Calculated properties

Re on Li's site in ferroelectric LiNbO3 (R3c) was studied in DD-RSH-CAM, where its distance from the Re atom to its nearest neighbour, O (charge +3) equals 2.01 Å, its displacement of the Re atom from the lattice site (charge +3) equals 0.19 Å, its distance from the Re atom to its nearest neighbour, O (charge +2) equals 2.03 Å, its displacement of the Re atom from the lattice site (charge +2) equals 0.37 Å, its distance from the Re atom to its nearest neighbour, O (charge 0) equals 2.09 Å and its displacement of the Re atom from the lattice site (charge 0) equals 0.44 Å. Within PW6B95-D3(BJ)//ωB97X-D3(BJ), the post-reaction complex of the ligand exchange MoH2Cl2 + AlH3 → MoH3Cl + AlH2Cl in the gas phase (spin triplet) (remark: not checked against measurements) is found to have an enthalpy at 298 K relative to the separated reactants of -177.8 kJ/mol. diffusion of subsurface N toward the Mo(100) surface (most weakly bound atom of a 5.0 atoms/nm² N adlayer (4 per cell), the rest remaining adsorbed, from its most stable site at a depth of 2.15–4.3 Å to its most stable subsurface site within 2.15 Å of the surface) was studied in BEEF-vdW + harmonic transition-state theory on rescaled rev-vdW-DF2 geometries and vibrations (remark: not checked against measurements), where its log10 of the rate constant in s⁻¹ (200 °C) equals -7.6, its log10 of the rate constant in s⁻¹ (300 °C) equals -4.0 and its log10 of the rate constant in s⁻¹ (400 °C) equals -1.5. An O atom (bonded to 2 In and 1 Zn; 3.51 Å from the defect) at an O vacancy (charge 0; the missing O was bonded to 4 Zn; nearest metals Zn at 1.5 Å, Zn at 1.6 Å, Zn at 1.7 Å, Zn at 2.9 Å and Zn at 3.2 Å) in amorphous multicomponent oxide with In, Ga and Zn cations in a mole ratio of 5:1:6 was studied in LAK on r²SCAN geometries (remark: such values missed their lab check; a learned potential made the glass; the sign means little, as η is near 1), where its quadrupole coupling C_Q of ¹⁷O equals 4.42 MHz. Within r2SCAN, Ti on Hf's site next to a vacancy of O in monoclinic HfO2 (P21/c) (on the O site with 3 Hf neighbours at a mean 2.08 Å, net spin 2 μB at charge 0 and 1 μB at charge -1, in a metastable form at charge -1) (remark: the spin is unsure; such barriers missed their lab check, and real ones can be far lower) is found to have a classical capture barrier from the configuration-coordinate curves (electron capture at charge 0) of 0.00 eV and a Marcus capture barrier (electron capture at charge 0) of 0.00 eV. Within G0W0@ωB97X-D3(BJ)//ωB97X-D3(BJ), gaseous InMe(OMe) (name: methoxo(methyl)indium) (remark: not checked against measurements) is found to have a binding energy of occupied level 13 (counted from the highest, with levels of like energy grouped) of 21.1 eV, a binding energy of occupied level 14 (counted from the highest, with levels of like energy grouped) of 21.9 eV, a binding energy of occupied level 15 (counted from the highest, with levels of like energy grouped) of 24.2 eV, a binding energy of occupied level 16 (counted from the highest, with levels of like energy grouped) of 24.5 eV and a binding energy of occupied level 17 (counted from the highest, with levels of like energy grouped) of 29.3 eV. An iron atom occupying a gallium lattice site paired with a zinc atom occupying a gallium lattice site in wurtzite gallium nitride (P6_3mc) (energetically preferred configuration in each charge state) was studied in HSE06 (remark: not checked against measurements), where its relaxation volume (charge 0) equals 1.9 Å³, its slope of the formation energy with tensile biaxial strain in the (001) plane (charge 0) equals -9 meV/%, its slope of the formation energy with tensile strain under uniaxial stress along [100] (charge 0, minimum over orientations) equals -23 meV/% and its slope of the formation energy with tensile strain under uniaxial stress along [100] (charge 0, maximum over orientations) equals 35 meV/%. interstitially incorporated O close to where the SiO2 film meets the 4H-SiC(1-100) substrate (depth 1.8 Å in 4H-SiC (interface 2), coordination 1C+1Si for q = +2, 3Si for q = -2) was studied in HSE06 (remark: one site in one model; one charge is only metastable; includes a wider rearrangement of the stack; the defect moves or rebonds away from this site; this method missed its lab check), where its transition level above valence band of 4H-SiC (0/-2) equals 3.56 eV, its transition level below conduction band of 4H-SiC (0/-2) equals -0.43 eV, its transition level above valence band of amorphous SiO2 (0/-2) equals 6.06 eV and its transition level below conduction band of amorphous SiO2 (0/-2) equals 1.42 eV. Within RPBE on r²SCAN geometries, interstitial beryllium in molybdenum phosphide (P-6m2) (remark: not checked against measurements) is found to have a solution energy (against bulk Be) of 1.23 eV. the reaction NiCp(NO)* → Ni(NO)* + (Cp)* on Ni-terminated δ-Ni2Si(100) (axes b < a < c) precovered with 5.7 CH3 per nm² (supercell area of 1.05 nm²) was studied in harmonic transition-state theory on optB88-vdW//rev-vdW-DF2 (remark: the same calculation in rev-vdW-DF2 missed its lab check on clean surfaces' barriers; the layer rearranges into a higher form than its reference, and a lower one may exist; may be too fast, as any rise to the separated fragments isn't counted), where its log10 of the forward rate constant in s⁻¹ (200 °C) equals -2.6, its log10 of the forward rate constant in s⁻¹ (300 °C) equals 0.3, its log10 of the forward rate constant in s⁻¹ (400 °C) equals 2.4 and its log10 of the reaction probability per collision from the gas (300 °C, if the layer doesn't block it) equals -2.7. B on N's site next to B on N's site in h-BN (P63/mmc) (at the measured lattice, charge +1, spin 1/2, about Cs symmetry, nucleus: B with 2 N at 1.41 to 1.42 Å and 1 B at 1.62 Å, 1.62 Å from the atom with the most spin, mean of 2 alike) was studied in PBEsol on HSE06 geometries, where its isotropic ¹¹B hyperfine coupling a equals -9.05 MHz, its axial ¹¹B hyperfine coupling b (A∥ = a + 2b) equals -0.69 MHz, its quadrupole coupling eQVzz/h of ¹¹B equals 4.07 MHz and its net spin on the atom (in its Voronoi cell) equals 0.001 electrons. Within RPBE-D3//r²SCAN+rVV10, EtOH adsorbed on InP(100)-(2×2), ending in P dimers with one H each (non-dissociative adsorption, θ = 0.72 nm⁻²) (remark: not checked against measurements) is found to have an adsorption energy (negative if bound) of -0.49 eV. Within B3LYP-D4/C-PCM, the fourth intermediate in the aqueous cleavage of the Si-N bond of SiF2-NH in the ring SiF2NH(SiH2NH)3 (a cluster model of silicon nitride) by HF2⁻ (3 further explicit waters, etchant at 1 mol/L, associative path; at this point: adduct) is found to have a Si-N distance (bond to the leaving group) of 1.961 Å, a Si-O distance (new bond) of 1.868 Å and an angle between the new bond and the bond to the leaving group of 83 degrees. Within r²SCAN+rVV10, polar orthorhombic ZrO2 (space group Pca2_1) with 3.12% of the cations replaced by Mg and 3.12% by Mo (fully relaxed at zero stress, one Zr30MgMoO64 special quasirandom structure, uniform switching path that exchanges the polar and spacer layers) (remark: the band's highest image may be no saddle; another path to the same state is lower) is found to have a volume per cation site (at the transition state) of 36.76 Å³ and a calculated band gap (at the transition state) of 2.7 eV. Within LAK on r²SCAN geometries, an In atom (bonded to 5 O; to 7 O without the defect; 2.49 Å from the defect) at an O vacancy with one H 3.4 Å away (charge -1; as H on metal; the missing O was bonded to 3 In and 1 Zn; the metals nearest to the vacant site are In at 1.7 Å, In at 2.0 Å, In at 2.4 Å, In at 2.5 Å and Zn at 3.7 Å) in a-In-Zn-O (cation ratio In:Zn = 5:1) (remark: such values missed their lab check, which had only other elements; a learned potential made the glass; the structure isn't a minimum in HSE06; it may ionize in a larger cell; metals trap two of the electrons, and in HSE06 such forms are almost never as stable as charge +1) is found to have a quadrupole coupling C_Q of ¹¹⁵In of -226 MHz. Within r2SCAN, an O atom (bonded to 3 Ga; 3.05 Å from the defect) at an O vacancy holding one H (charge +1; as H on metal; the missing O was bonded to 3 Ga; nearest metals Ga at 1.9 Å, Ga at 2.4 Å, Ga at 2.8 Å, Zn at 2.9 Å and Zn at 3.4 Å) in a-Ga-Zn-O (cation ratio Ga:Zn = 1:1) (remark: not checked against measurements; a learned potential made the glass; without the cell's charged background, about 0.2 eV higher per unit of positive charge; with the core hole its sign may differ) is found to have an initial-state O 1s binding-energy shift (relative to its element's mean in the defect-free film) of 0.03 eV and an initial-state O 1s binding-energy shift (relative to the same atom without the defect) of -0.35 eV. A copper atom occupying an yttrium lattice site in bixbyite yttrium oxide (Y site with O coordination number 6 and average bond distance 2.28 Å, supercell moment 2 μB for charge 0, 1 μB for charge -1, metastable atomic arrangement for charge 0) was studied in DD-r²SCAN (remark: the host also self-traps holes; from an extrapolated curve; such barriers missed their lab check, and real ones can be far lower), where its classical capture barrier from the configuration-coordinate curves (hole capture at charge -1) equals 0.14 eV. potassium tantalate (Pm-3m) (cubic perovskite phase, pure shear stress on the (110) plane in the [1-10] direction) was studied in r2SCAN (remark: past the first instability in r2SCAN), where its true shear stress (at 21% shear strain) equals 29.8 GPa, its true shear stress (at 24.5% shear strain) equals 31.4 GPa, its true shear stress (at 28% shear strain) equals 32.4 GPa, its true shear stress (at 31.5% shear strain) equals 32.3 GPa, its true shear stress (at 35% shear strain) equals 31.7 GPa and its true shear stress (at 38.5% shear strain) equals 30.7 GPa. Within r2SCAN, interstitial ruthenium in rhombohedral perovskite lanthanum aluminate is found to have a Bader charge of the Ru atom (defect charge 0) of 0.31 e. Within PBEsol, the band of the Hf-O stretch of O bonded to Hf and In (mixed with the In-O stretch of O bonded to Hf and In; one mode per cell) at the reacting site after the step O-H* + O-HfCl3* → (O)2HfCl2* + HCl (earlier: HfCl4 binds at O-H and loses Cl as HCl) on amorphous InGaZnO4 with 6.9 OH per nm² (1.2 nm² cell) (remark: such values missed their lab check in r2SCAN+rVV10; one small patch, and a learned potential made the glass; the product may have lower forms) is found to have a harmonic wavenumber of 855 cm-1. Within CCSD(T) with measured sublimation enthalpies, the reaction Ir(CH2CHCH2)(CO)3(g) + 3 O2(g) → Ir(s) + 3 CO2(g) + 3 CO(g) + 5/2 H2(g) is found to have a reaction enthalpy at 298 K of -11.56 eV. Within HSE06 on r²SCAN geometries, an O atom (bonded to 3 Ga; 2.91 Å from the defect) at an O vacancy (charge +2; the missing O was bonded to 3 Ga; nearest metals Ga at 1.9 Å, Ga at 2.2 Å, Ga at 2.6 Å, In at 2.8 Å and Ga at 3.1 Å) in a-In-Ga-O (cation ratio In:Ga = 1:2) (remark: such values missed their lab check; a learned potential made the glass; includes a lasting rearrangement of the glass) is found to have a quadrupole coupling C_Q of ¹⁷O of 5.19 MHz. H interstitial near SiO2/Si(001) with 1.5% biaxial compression (1.4 Å inside a-SiO2 from interface 1, coordinated by 1 Si (q = +1) or 1 O (q = -1)) was studied in r2SCAN (remark: one site in one model; its rebonding leaves an atom further out short of a bond; the H stays a proton, with its electrons on the stack's own atoms; the same calculation in HSE06 missed its lab check), where its effective correlation energy U (charge 0) equals -0.40 eV. Within HISS, a Si dangling bond with three N back-bonds where As replaces the Si, near the Si3N4/Al0.25Ga0.75N interface on the polar faces (1.0 Å into amorphous Si3N4 from interface 2 (N face, (000-1), of Al0.25Ga0.75N)) (remark: one site in one model; not checked against measurements) is found to have a passivation reaction energy (negative if exothermic) exchanging atoms with grey As and Si (Fermi level at mid-gap of Al0.25Ga0.75N) of 2.51 eV.